Calculated properties

## Zn on 1L 1T-HfS2 (one adsorbed atom)
transition-state theory on PBEsol results
remark: the same calculation in r2SCAN+rVV10 missed its lab check on barriers; the prefactor is assumed, and may be tenfold off; only a scale, as the barrier is under 3 kT
adatom hop rate per path along the easy diffusion direction at 250 °C: 7e+11 s⁻¹
adatom hop rate per path along the easy diffusion direction at 400 °C: 1.7e+12 s⁻¹

## amorphous SiO2 surface with an OH density of 4.1 nm⁻², reaction O-H* + O-Ni(iPr-amd)* → (O)2Ni* + HiPr-amd (later ligand exchange; following O-H* + Ni(iPr-amd)2 → O-Ni(iPr-amd)* + HiPr-amd; the grafted Ni is bonded to one O of the surface; iPr-amd = N,N'-diisopropylacetamidinato), periodic surface cell, 1.45 nm²
r2SCAN+rVV10 results
remark: not checked against measurements; may be largely strain; one patch of a glass that a learned potential made
energy of reaction to the separated products: 2.15 eV
reaction energy with products still adsorbed: -0.43 eV
product desorption energy: 2.58 eV

## bilayer GaSe-type In2SeTe, AbbA BccB stacking, top layer flipped relative to the bottom one so that Te faces Te, top layer Te-In-In-Se from the bottom, sites labeled bottom to top, uppercase for anions and lowercase for cations
rev-vdW-DF2 results
remark: not checked against measurements
energy of the valence band top measured from the vacuum level above: -5.699 eV
energy of the conduction band bottom with the top-side vacuum level set to zero: -4.953 eV

## Pca2_1 ZrO2 (100) slab in vacuum (6 cation layers), polar axis along c, 1×2 supercell, clean surfaces, 2 Ga substituting for Zr in the outermost cation layer, 1 O vacancy, both per 51 Å² supercell
one-shot HSE06 on r2SCAN+rVV10 orbitals and geometries results
remark: not checked against measurements; the doped film is only metastable; the k-mesh can miss a band edge
E_vac − E_VBM at the surface closest to the dopants: 8.74 eV
ionisation energy of the far face: 8.35 eV
electron affinity of the surface near the dopants: 3.51 eV
E_vac − E_CBM at the far surface: 3.12 eV
calculated band-gap energy (counting any surface states): 5.23 eV

## GaN in P6_3mc, ordered alloy with magnesium at a site fraction x = 1/8 on the gallium sublattice, WZ structure, P3m1 Ga7MgN8 cell, charge state q = 0, tension ∥ [0001], other σij = 0
RPBE results
remark: not checked against measurements; earlier instabilities weren't tested
theoretical tensile strength, taken at the first true-stress peak: 24.7 GPa
engineering tensile strain at peak stress: 12.5 %
ideal tensile strength change (σ_alloy − σ_host)/σ_host: -5.3 %

## rutile GeO2, Au substitutional on Ge, charge -1, spin 1, about D2h symmetry, nucleus: O with 2 Ge at 1.81 Å and 1 Au at 2.07 Å, 2.07 Å from the atom with the most spin, mean of 2 alike
HSE06 hybrid DFT results
isotropic hyperfine parameter a for ¹⁷O: -71.6 MHz
anisotropic ¹⁷O hyperfine coupling constant b (A∥ = a + 2b): -10.2 MHz
nuclear quadrupole coupling constant of ¹⁷O: 8.32 MHz
EFG asymmetry (Vxx − Vyy)/Vzz: 0.13
Voronoi spin population of the atom: 0.120 electrons
s-orbital spin population in the atom's PAW sphere: 0.016 electrons

## periodic (101) heterostructure of rutile-structured TiO2 and HfO2, 3 cation layers alternating with 1, unstressed Pc phase, parent rutile axes
DFT (PBEsol) results
remark: not checked against measurements; the rutile cell can't hold a distortion that may lower it; functionals disagree on whether it's polar; undoped rutile TiO2 comes out much too soft
average polar displacement of Ti along a: 0.068 Å
average polar displacement of Ti along b: 0.000 Å
average c-axis polar displacement of titanium atoms: 0.043 Å

## IrCl3···HI precursor complex on the gas-phase oxidative-addition pathway to IrHCl3I, S = 1
PBE0-D3(BJ)//ωB97X-D3(BJ) results
remark: not checked against measurements; strong spin-orbit coupling is left out
ΔH(298 K) relative to separated reactants: -77.8 kJ mol⁻¹

## gaseous ZnMe(OAc), name: (acetato)(methyl)zinc
G0W0@ωB97X-D3(BJ)//ωB97X-D3(BJ) results
remark: not checked against measurements
ionization energy of occupied level 2, counted from the highest, degenerate levels grouped: 10.8 eV
ionization energy of occupied level 3, counted from the highest, degenerate levels grouped: 11.2 eV
ionization energy of occupied level 4, counted from the highest, degenerate levels grouped: 12.5 eV
ionization energy of occupied level 5, counted from the highest, degenerate levels grouped: 13.7 eV
ionization energy of occupied level 6, counted from the highest, degenerate levels grouped: 13.8 eV
ionization energy of occupied level 7, counted from the highest, degenerate levels grouped: 14.0 eV

## the reaction MoCp(CO)2(NO)* → Mo(CO)2(NO)* + (Cp)* on Mo(321) precovered with 10.8 NH per nm², 1.67 nm² cell
harmonic transition-state theory on r2SCAN+rVV10//rev-vdW-DF2 results
remark: the same calculation in rev-vdW-DF2 missed its lab check on clean surfaces' barriers; the barrier may be far too high, as the path may not begin at the reactant's lowest pose; only an estimate, as no saddle converged; may be too fast, as any rise to the separated fragments isn't counted
log10 of the probability of reaction per impinging gas molecule at 300 °C, provided the layer does not block it: -3.8

## Aurivillius-phase Bi2O9SrTa2 in Cmc2_1, Ce substitutional on Ta
HSE06 hybrid DFT results
remark: less sure for a partly filled d or f shell; the host's gap is unsure; not checked against measurements
(+1/−1) CTL above the VBM: 1.11 eV
(+1/−1) CTL below the CBM: 2.65 eV

## the gas-phase protolysis NbH2Cl3 + H2 → NbH3Cl2 + HCl
transition-state theory with Eckart tunneling on PW6B95-D3(BJ)//ωB97X-D3(BJ) results
remark: the same calculation in ωB97M-V missed its lab check on rates
log10 k_HPL at 100 °C (k in cm³/molecule/s): -29.6
log10 k_HPL at 200 °C (k in cm³/molecule/s): -26.0
log10 k_HPL at 300 °C (k in cm³/molecule/s): -23.5
log10 k_HPL at 400 °C (k in cm³/molecule/s): -21.8

## reaction Hf(MeCp)* → Hf(cyclo[C(CH2)CHCHCHCH])* + H* on Hf/N-terminated HfN(100)
rev-vdW-DF2 results
remark: this method missed its lab check; the barrier may be too low, as DFT didn't follow the whole path
activation barrier relative to the adsorbed reactant: 0.79 eV

## AsGa in F-43m, C_As at the As core of the Frank partial bounding an intrinsic stacking fault, b = 1/3⟨111⟩, ξ = ⟨110⟩, SF plane (111), best core geometry from the search, supercell length 16.0 Å per defect along the line
HSE06 on r2SCAN geometries results
remark: the same calculation in r2SCAN missed its lab check in Si; includes the potential of a charged line, which depends on the cell
Eb to the dislocation (Eb > 0 attractive), EF − E_VBM = 0.26 eV: 1.18 eV
Eb to the dislocation (Eb > 0 attractive), EF − E_VBM = 1.22 eV: 0.55 eV

## SiTi in Pnma, Pt solute, chemical potentials bounded by the elemental phases or spontaneous vacancy formation, competing compounds not considered
optB86b-vdW on r2SCAN geometries results
remark: not checked against measurements
Q_int (equilibrium, Ti-rich, from the most stable site): 5.63 eV
Q_int (equilibrium, Si-rich, from the most stable site): 4.21 eV

## P-doped ZnSe (F-43m, 6.9×10²⁰ cm⁻³, 3.12% of Se sites substituted), neutral dopants in a periodic supercell, undoped r2SCAN lattice parameters, without SOC
r2SCAN meta-GGA results
remark: the same calculation in HSE06 missed its lab check
calculated Eg(charged) − Eg(neutral) for the undoped host with as many holes in jellium: 0.019 eV
shift of the absorption edge to higher energy in the dopant-free host with the same number of holes in jellium: 0.290 eV
hole optical mass in the jellium-doped pure host at equal carrier density: 0.698 mₑ
unscreened free-carrier plasma energy of the dopant-free host under p-type jellium doping to the same carrier concentration: 1.16 eV

## Pt diffusion along the Σ5(310)[001] STGB in fcc Rh
DFT (PBEsol) results
remark: the same calculation in r2SCAN missed its lab check
activation enthalpy of diffusion in the [1-30] direction, including any defect formation enthalpy: 1.78 eV

## AlCV2 in P6_3/mmc, O hopping between interstitial positions, [001] direction, where diffusivity is lowest
r2SCAN + harmonic transition-state theory results
remark: not checked against measurements; one saddle of the network is mostly a move of host atoms, with an assumed prefactor
log10 diffusivity (m²/s, T = 100 °C): -81.1
log10 diffusivity (m²/s, T = 400 °C): -47.3
log10 diffusivity (m²/s, T = 800 °C): -31.6
diffusion activation energy Q (from the slope of the Arrhenius plot at 400 °C): 5.62 eV
log10 D0 (D0 in m²/s, T = 400 °C): -5.2

## the reaction PtCl2(CO)2* → PtCl2(CO)* + CO* on Si-terminated PtSi(011) (axes b < a < c) precovered with 5.7 I per nm², 1.58 nm² cell
optB88-vdW//rev-vdW-DF2 results
remark: the same calculation in rev-vdW-DF2 missed its lab check on clean surfaces' barriers; the surface itself rearranges; the layer rearranges into a higher form than its reference, and a lower one may exist; getting through the layer probably has a higher barrier; only an estimate, as no saddle converged
transition-state energy relative to the gas-phase reactant: 0.65 eV

## elementary step PH3* → PH2* + H* on the Al/Cu-terminated η2-CuAl(001) surface, with cell axes ordered b < c < a
RPBE//rev-vdW-DF2 results
remark: not checked against measurements
reaction energy relative to isolated adsorbed species, without coadsorbate interactions: -0.71 eV

## 4H-CSi, Mg substitutional on Si, 4H polytype, charge -1, nearly C3v symmetry
HSE06 at r2SCAN's lattice results
mean Mg–C distance over 3 neighbors of the defect Mg atom in a 96-site cell with one k-point: 2.069 Å

## polar orthorhombic (Pca21) HfO2 with Ti on 6.25% of the cation sites, clamped to the polar phase's (001) plane at 0% biaxial strain, in its own lowest orientation, one quasi-random Hf30Ti2O64 cell
DFT (PBEsol) results
remark: not checked against measurements
total energy difference with respect to the Pca2_1 ferroelectric film: 0.0 meV per formula unit

## monoclinic HfO2 in P21/c, interstitial W, net spin 1 μB at charge +3 and 0 μB at charge +2
HISS results
remark: the host also self-traps holes; such values missed their lab check
full width at half maximum of the emission band at 0 K for hole capture at charge +2: 0.48 eV

## Ta + Hg system (two neutral atoms in free space), ΔE = E_pair − ΣE_atom, lowest electronic state identified
scalar-relativistic PBE0 results
remark: not checked against measurements; lacks spin-orbit coupling, which matters here
E_int at R = 1.2 Å: 129.3 eV
E_int at R = 1.3 Å: 84.27 eV
E_int at R = 1.4 Å: 55.61 eV
E_int at R = 1.5 Å: 37.03 eV
E_int at R = 1.6 Å: 24.76 eV
E_int at R = 1.8 Å: 11.02 eV